Computed values

- OH-terminated amorphous HfO2 (6.7 OH nm⁻²), reaction O-H* + MoCl5 → O-MoCl4* + HCl at a full inhibitor layer of bis(dimethylamino)dimethylsilane (bound by SiMe2(NMe2)2 + H* → SiC4H12N* + C2H7N; 1.7 per nm²), less one molecule per cell,, surface cell area 1.19 nm²: rev-vdW-DF2//r2SCAN+rVV10 (remark: not checked against measurements; one patch of a glass that a learned potential made) reaction energy before product desorption, relative to the separated reactants -1.54 eV, reaction energy including product desorption, relative to the separated reactants -1.16 eV
- bare copper(111), reaction Mo(C6H6)2 → Mo(C6H6)* + C6H6*, surface cell area 0.88 nm², p = 10 Pa: transition-state theory on optB88-vdW//r2SCAN+rVV10 (remark: r2SCAN+rVV10 missed its lab check on sticking probabilities; a by-product's leaving isn't counted; a lower path may exist; a structure isn't fully relaxed; crowded by its periodic images; the product can fall back, so it assumes a further step that takes 1 s; with estimated vibrations) lg(r_net / s⁻¹) per site, competing pathways excluded, T = 150 °C -8.2, lg(r_net / s⁻¹) per site, competing pathways excluded, T = 250 °C -6.3, lg(r_net / s⁻¹) per site, competing pathways excluded, T = 350 °C -5.1, lg(r_net / s⁻¹) per site, competing pathways excluded, T = 450 °C -4.3
- bare tungsten(110), reaction Hf(NMe2)4 → Hf(NMe2)3* + NMe2* (Hf(NMe2)4 = tetrakis(dimethylamido)hafnium) at a full inhibitor layer of butyltrihydroxysilane (bound by Si(nBu)(OH)3 → SiC4H11O3* + ½ H2; 5.4 per nm²), surface cell area 1.48 nm²: rev-vdW-DF2//r2SCAN+rVV10 (remark: not checked against measurements; a surface atom is drawn up, over an unknown barrier; from a constrained structure, not a true saddle; its electronic state is in doubt) apparent activation energy relative to the separated reactants 12.76 eV, Ea from the adsorbed state 13.25 eV, TS energy on the inhibited surface relative to that on the uninhibited surface, each at its best site 15.76 eV
- a-SiO2 surface covered with fluorine at 4.1 atoms/nm², reaction Ru(PhEt)(Et-chd) → Ru(PhEt)* + Et-chd (Ru(PhEt)(Et-chd) = (1-ethyl-1,4-cyclohexadiene)(ethylbenzene)ruthenium), surface cell area 1.45 nm²: HSE06-D3(BJ)//r2SCAN+rVV10 (remark: not checked against measurements; a structure isn't fully relaxed; one patch of a glass that a learned potential made; the slab has a lower form) reaction energy including product desorption, relative to the separated reactants 2.68 eV
- bare TiN(100), reaction [C6H6N]* + WCl5 → Cl* + [C6H6N]WCl4 at a full inhibitor layer of aniline (bound by aniline → C6H6N* + ½ H2; 4.5 per nm²), 1.78 nm² cell, gas at 10 Pa: transition-state theory on rev-vdW-DF2//r2SCAN+rVV10 (remark: not checked against measurements; from a constrained structure, not a true saddle; its electronic state is in doubt; the adsorbed precursor is ionized, so this holds only at about one per cell; the top may be a constrained point on the way into the layer; with estimated vibrations) Arrhenius activation energy Ea with the adsorbed state as initial state, T = 400 °C 2.02 eV, decadic logarithm of the rate coefficient in s⁻¹ for reaction out of the adsorbed state at 400 °C -4.1
- bare Ru(0001), reaction NiCp2 → C10H9Ni* + H* (by C-H scission; NiCp2 = bis(cyclopentadienyl)nickel) at a full inhibitor layer of aniline (bound by aniline → C6H6N* + ½ H2; 1.9 per nm²), less one molecule per cell,, 1.57 nm² cell: r2SCAN+rVV10 Bader charge of the reacting Ru atom at the transition state 0.10 e, Bader charge of the reacting C atom at the transition state -0.26 e, Bader charge of the reacting H atom at the transition state -0.05 e
- amorphous Si3N4 surface with 4.3 NH2 nm⁻² and 4.3 NH nm⁻², reaction Mo(CO)6 → MoC6O6(NH2)* (in which the surface's Si-N bond parts, with what it took from the surface in brackets) at a full inhibitor layer of octylphosphonic acid (bound by OctPO3H2 + NH2* → PC8H18O3* + NH3; 4.3 per nm²), surface cell area 1.16 nm²: r2SCAN+rVV10 (remark: not checked against measurements; from a constrained structure, not a true saddle; its edge-sharing tetrahedra may be unusually reactive; one patch of a glass that a learned potential made; other bonds change too; the slab has a lower form) apparent activation energy relative to the separated reactants 7.52 eV, Ea from the adsorbed state 8.01 eV, TS energy on the inhibited surface relative to that on the uninhibited surface, each at its best site 6.53 eV
- a-Al2O3 surface covered with fluorine at 7.2 atoms/nm², reaction Hf(OtBu)4 → Hf(OtBu)3* + OtBu* (Hf(OtBu)4 = tetrakis(tert-butoxo)hafnium), surface cell area 2.22 nm²: r2SCAN+rVV10 (remark: an unconfirmed saddle; one patch of a glass that a learned potential made; the slab has a lower form) Hf–O separation at the saddle point for the bond that forms 2.13 Å, O–Al separation at the saddle point for the bond that forms 1.75 Å, dTS(Hf–O) of the bond cleaved in the reaction 2.63 Å, lower limit of the transition-state imaginary frequency 39 cm^-1